Calculated properties

[DFT-PBEsol] AgCd₂AlS₄ in Aem2: mean atomic volume = 22.7 Å3/atom
[PET-MAD-S 1.6 (machine-learned potential)] ScGaAl2N4 in Cmmm, at 6 GPa: mean atomic volume = 9.1 Å3/atom
[HISS] Y2Ni2O7 in Fd-3m: mean atomic volume = 10.4 Å3/atom
[DFT-PBEsol] Ti₃Sn in Pm3̄m, +1.2% isotropic strain within the (110) plane: mean atomic volume = 17.7 Å3/atom
[PET-OMat-S (machine-learned potential)] Sn₄Si₃ in R3m, -1% isotropic strain within the (0001) plane: mean atomic volume = 28.7 Å3/atom
[rVV10] C5Cl8F4N2O in C2/c: mean atomic volume = 17.0 Å3/atom
[DFT-PBEsol] MgHg₅Se₂Te₄ in P3m1 (remark: doubtful): mean atomic volume = 32.5 Å3/atom
[DFT (r2SCAN)] ZrNi₂Sb in P6₃/mmc: mean atomic volume = 15.8 Å3/atom
[DFT-PBEsol] IrGe₄ in P3₁21, [112̄0] axis strained uniaxially by +2%: mean atomic volume = 17.4 Å3/atom
[DFT (r2SCAN)] Ni₃Ag₇ in C2/m: mean atomic volume = 15.2 Å3/atom
[DFT-PBEsol] ScCuPb in P6₃mc: mean atomic volume = 19.5 Å3/atom
[rev-vdW-DF2] VTiNbS₆ in R3: mean atomic volume = 18.2 Å3/atom